At the rVV10 level, In substituting for Sn in Ga2SnI6 (R3) (1 in 4) shows a total spin magnetic moment of the cell of 0.999 Bohr magnetons and a largest atomic spin magnetic moment of 0.257 Bohr magnetons.
At the rev-vdW-DF2 level, P substituting for S in cinnabar (HgS) (P3$_{2}$21) (site fraction 1/12) (remark: doubtful: the moment doesn't fit the electron count, so bands are partly filled on this k-mesh) shows a total spin magnetic moment of the cell of 0.776 Bohr magnetons and a largest atomic spin magnetic moment of 0.156 Bohr magnetons.
At the TASK level, Hf substituting for Ga in chalcopyrite GaCuTe$_{2}$ (site fraction 1/8) shows a total spin magnetic moment of the cell of 0.995 Bohr magnetons and a largest atomic spin magnetic moment of 0.629 Bohr magnetons.
According to HISS, a neutral P-site vacancy (site 1 of 4) in GaIn$_{7}$P$_{4}$As$_{4}$ (R3m) (48 atoms/cell) (remark: doubtful) has a total spin magnetic moment of the cell of 1 Bohr magnetons.
According to r²SCAN, In substituting for Hf (site 1 of 3) in SnHf$_{3}$O$_{8}$ (P2) (site fraction 1/6) has a total spin magnetic moment of the cell of 1 Bohr magnetons and a largest atomic spin magnetic moment of 0.142 Bohr magnetons.
According to HSE06+D3(BJ), Sn substituting for Ga (site 2 of 8) in Ga8Se5S3 (P3m1) (1 in 24) (remark: doubtful) has a total spin magnetic moment of the cell of 1 Bohr magnetons.
At the GGA-PBEsol level, a neutral Mn-site vacancy in double perovskite NiMnSc$_{2}$O$_{6}$ (40 atoms/cell) (remark: not the ground state) shows a total spin magnetic moment of the cell of 12.93 Bohr magnetons and a largest atomic spin magnetic moment of 2.609 Bohr magnetons.
According to r²SCAN, Cr substituting for Si (site 2 of 3) in HP2-SiS$_{2}$ (site fraction 1/12) has a total spin magnetic moment of the cell of 2.001 Bohr magnetons and a largest atomic spin magnetic moment of 2.086 Bohr magnetons.
According to r2SCAN+D4, a neutral As vacancy in Rb2AsP2 (Fmmm) (30-atom cell) has a total spin magnetic moment of the cell of 1 Bohr magnetons and a largest atomic spin magnetic moment of 0.135 Bohr magnetons.
At the GGA-PBEsol level, the neutral Cl self-interstitial in BiCuTlCl$_{6}$ (C2) (27 atoms/cell) shows a total spin magnetic moment of the cell of 2 Bohr magnetons and a largest atomic spin magnetic moment of 0.476 Bohr magnetons.
According to GGA-PBEsol, Ge substituting for B (site 1 of 6) in B8N3P4As (Pmm2) (1 in 32) (remark: doubtful) has a total spin magnetic moment of the cell of 0.333 Bohr magnetons and a largest atomic spin magnetic moment of 0.050 Bohr magnetons.
At the MGGAC level, a neutral vanadium-on-Ag antisite defect in VAg$_{3}$Se$_{4}$ (P$\bar{4}$3m) (32 atoms/cell) shows a total spin magnetic moment of the cell of 3.988 Bohr magnetons and a largest atomic spin magnetic moment of 1.916 Bohr magnetons.
At the mBEEF level, a neutral Te-site vacancy (next to 4 Te) in In$_{2}$Te$_{5}$ (C2/m) (35 atoms/cell) shows a total spin magnetic moment of the cell of 2 Bohr magnetons and a largest atomic spin magnetic moment of 0.268 Bohr magnetons.
According to SOGGA, Hf substituting for W in h-WO$_{3}$ (P6/mmm) (x_Hf = 11.1%) (remark: doubtful: the cells may be in different spin or electronic states, so their differences needn't come from the stated change) has a total spin magnetic moment of the cell of 0.081 Bohr magnetons and a largest atomic spin magnetic moment of 0.008 Bohr magnetons.
According to r²SCAN, a neutral Cd vacancy in CdZnS2 (P-4m2) (32-atom cell) (remark: doubtful: the moment doesn't fit the electron count, so bands are partly filled on this k-mesh) has a total spin magnetic moment of the cell of 0.574 Bohr magnetons and a largest atomic spin magnetic moment of 0.078 Bohr magnetons.
According to r²SCAN, a neutral Te vacancy (site 7 of 8) in V2WMoTe8 (P3m1) (48-atom cell) (remark: doubtful: the moment doesn't fit the electron count, so bands are partly filled on this k-mesh) has a total spin magnetic moment of the cell of 5.778 Bohr magnetons and a largest atomic spin magnetic moment of 1.754 Bohr magnetons.